First-principles data

Crystal & Space group & Functional & Result \\
\hline
C4H6O6Zn & P21/c, no. 14 & r²SCAN+rVV10 & elastic constant (C11) 53.7 GPa; elastic constant (C12) 13.4 GPa; elastic constant (C13) 21.8 GPa; elastic constant (C22) 52.1 GPa; elastic constant (C23) 34.4 GPa; elastic constant (C33) 233 GPa \\
ScZrAg & Cmcm & r²SCAN & elastic constant (C11) 113 GPa; elastic constant (C12) 81.9 GPa; elastic constant (C13) 50.6 GPa; elastic constant (C22) 135 GPa; elastic constant (C23) 67.4 GPa; elastic constant (C33) 138 GPa \\
Co2MgSc3 & P4/mmm, no. 123 & r²SCAN & elastic constant (C11) 160 GPa; elastic constant (C12) 29.6 GPa; elastic constant (C13) 44.0 GPa; elastic constant (C33) 101 GPa; elastic constant (C44) 58.8 GPa; elastic constant (C66) 42.5 GPa \\
PtPdRuNb & Pmmm, no. 47 & r²SCAN & elastic constant (C11) 392 GPa; elastic constant (C12) 211 GPa; elastic constant (C13) 196 GPa; elastic constant (C22) 386 GPa; elastic constant (C23) 188 GPa; elastic constant (C33) 403 GPa \\
Bi4PtRh3 & P2/m, no. 10 & r²SCAN & elastic constant (C44) 29.8 GPa; elastic constant (C55) 48.4 GPa; elastic constant (C66) 49.3 GPa; elastic constant (C15) -0.1 GPa; elastic constant (C25) -1.6 GPa; elastic constant (C35) 1.8 GPa \\
Sn3InMg4Ba2 & P-4m2, no. 115 & r²SCAN & elastic constant (C11) 63.2 GPa; elastic constant (C13) 25.6 GPa; elastic constant (C33) 73.8 GPa; elastic constant (C44) 18.7 GPa; elastic constant (C66) 25.8 GPa \\
Ca10Si6F & I-42m, no. 121 & r²SCAN & elastic constant (C11) 88.9 GPa; elastic constant (C12) 18.7 GPa; elastic constant (C13) 36.7 GPa; elastic constant (C33) 58.4 GPa; elastic constant (C44) 32.8 GPa; elastic constant (C66) 37.7 GPa \\
NaLiSi2O5·2H2O & C2/c, no. 15 & r²SCAN & elastic constant (C46) -12.7 GPa \\
Sc6Si2AsSe3 & C2/m, no. 12 & r²SCAN & elastic constant (C11) 179 GPa; elastic constant (C12) 34.9 GPa; elastic constant (C13) 36.6 GPa; elastic constant (C22) 151 GPa; elastic constant (C23) 63.0 GPa; elastic constant (C33) 151 GPa \\
Pb3Li14K2O14 & Immm, no. 71 & r²SCAN & elastic constant (C11) 167 GPa; elastic constant (C12) 48.1 GPa; elastic constant (C13) 61.5 GPa; elastic constant (C22) 122 GPa; elastic constant (C23) 41.1 GPa; elastic constant (C33) 130 GPa \\
V2BaF12 & C2, no. 5 & r²SCAN+rVV10 & elastic constant (C46) -0.3 GPa \\
SnPtMg4 & C2/c, no. 15 & r²SCAN & elastic constant (C46) 0.6 GPa \\
Zn4TeSe3 & R3m, no. 160 & r²SCAN+rVV10 & elastic constant (C11) 108 GPa; elastic constant (C12) 43.3 GPa; elastic constant (C13) 37.0 GPa; elastic constant (C33) 116 GPa; elastic constant (C44) 24.5 GPa; elastic constant (C14) 10.1 GPa \\
InTaZr2 & P4/mmm, no. 123 & r²SCAN & elastic constant (C11) 147 GPa; elastic constant (C12) 118 GPa; elastic constant (C13) 94.7 GPa; elastic constant (C33) 133 GPa; elastic constant (C44) 70.9 GPa; elastic constant (C66) 69.1 GPa \\
MnV2S4 & C2/m & r²SCAN & elastic constant (C44) 59.2 GPa; elastic constant (C55) 50.0 GPa; elastic constant (C66) 34.8 GPa; elastic constant (C15) -8.1 GPa; elastic constant (C25) 0.1 GPa; elastic constant (C35) -10.1 GPa \\
ZnAg4Ca5 & P4/mmm, no. 123 & r²SCAN & elastic constant (C11) 54.4 GPa; elastic constant (C12) 34.2 GPa; elastic constant (C13) 30.2 GPa; elastic constant (C33) 58.0 GPa; elastic constant (C44) 16.0 GPa; elastic constant (C66) 22.1 GPa \\
Ca3SiO & Pm-3m & r²SCAN & elastic constant (C11) 143 GPa; elastic constant (C12) 27.6 GPa; elastic constant (C44) 55.2 GPa \\
TaMnO3F & P-1, no. 2 & r²SCAN+U & elastic constant (C11) 242 GPa; elastic constant (C12) 67.0 GPa; elastic constant (C13) 99.7 GPa; elastic constant (C22) 177 GPa; elastic constant (C23) 67.2 GPa; elastic constant (C33) 265 GPa \\
Mo4NbTa5 & P4/mmm, no. 123 & r²SCAN & elastic constant (C11) 353 GPa; elastic constant (C12) 166 GPa; elastic constant (C13) 164 GPa; elastic constant (C33) 336 GPa; elastic constant (C44) 49.7 GPa; elastic constant (C66) 47.9 GPa \\
YGe & Pnma & r²SCAN & elastic constant (C44) 50.8 GPa; elastic constant (C55) 59.1 GPa; elastic constant (C66) 88.8 GPa \\
Zn4CrHf & F-43m, no. 216 & r²SCAN & elastic constant (C11) 212 GPa; elastic constant (C12) 65.4 GPa; elastic constant (C44) 52.3 GPa \\
ZnAuCuNb & P4mm, no. 99 & r²SCAN & elastic constant (C11) 184 GPa; elastic constant (C12) 151 GPa; elastic constant (C13) 140 GPa; elastic constant (C33) 189 GPa; elastic constant (C44) 86.0 GPa; elastic constant (C66) 52.0 GPa \\
PtGe4 & Ccce, no. 68 & r²SCAN & elastic constant (C11) 180 GPa; elastic constant (C12) 65.8 GPa; elastic constant (C13) 41.1 GPa; elastic constant (C22) 152 GPa; elastic constant (C23) 78.5 GPa; elastic constant (C33) 165 GPa \\
CuSbTe & C2/m, no. 12 & r²SCAN+rVV10 & elastic constant (C44) 12.5 GPa; elastic constant (C55) 8.5 GPa; elastic constant (C66) 7.7 GPa; elastic constant (C15) -0.3 GPa; elastic constant (C25) -3.2 GPa; elastic constant (C35) -6.1 GPa \\
Pt5Ca2P2 & P4/mmm, no. 123 & r²SCAN & elastic constant (C11) 205 GPa; elastic constant (C12) 92.7 GPa; elastic constant (C13) 126 GPa; elastic constant (C33) 241 GPa; elastic constant (C44) 75.4 GPa; elastic constant (C66) 33.3 GPa \\
C8H8BrNO2 & P21, no. 4 & r²SCAN+rVV10 & elastic constant (C46) -0.8 GPa \\
In6LaBa & Pmm2, no. 25 & r²SCAN & elastic constant (C44) 23.8 GPa; elastic constant (C55) 17.3 GPa; elastic constant (C66) 21.2 GPa \\
NbMnNi2 & P4/mmm & r²SCAN & elastic constant (C11) 233 GPa; elastic constant (C12) 140 GPa; elastic constant (C13) 138 GPa; elastic constant (C33) 320 GPa; elastic constant (C44) 127 GPa; elastic constant (C66) 114 GPa \\
La2SbTe & Pmmn, no. 59 & r²SCAN+rVV10 & elastic constant (C44) 18.0 GPa; elastic constant (C55) 66.4 GPa; elastic constant (C66) 18.4 GPa \\
CoTiTeO6 & P-31c & r²SCAN+U & elastic constant (C11) 300 GPa; elastic constant (C12) 154 GPa; elastic constant (C13) 75.7 GPa; elastic constant (C33) 174 GPa; elastic constant (C44) 51.1 GPa; elastic constant (C15) -7.9 GPa \\
Nb3LiO8 & P21/c, no. 14 & r²SCAN & elastic constant (C11) 175 GPa; elastic constant (C12) 68.4 GPa; elastic constant (C13) 68.5 GPa; elastic constant (C22) 207 GPa; elastic constant (C23) 69.9 GPa; elastic constant (C33) 170 GPa \\
Sc6O2N & R-3, no. 148 & r²SCAN & elastic constant (C11) 201 GPa; elastic constant (C12) 68.1 GPa; elastic constant (C13) 49.2 GPa; elastic constant (C33) 241 GPa; elastic constant (C44) 65.3 GPa; elastic constant (C14) 9.6 GPa \\